Calculated properties

crystal  space group  method  remark  mixing enthalpy with respect to Pbam Cs₂PdTe₂ and Pbam Cs₂PdSe₂ [meV per atom]
Cs₄Pd₂Se₃Te  Pm  HSE06  doubtful: the cell and its end members may not have kept one structure  7.220
Cs2PdTeSe  Pmc21  HSE06  doubtful: the cell and its end members may not have kept one structure  7.265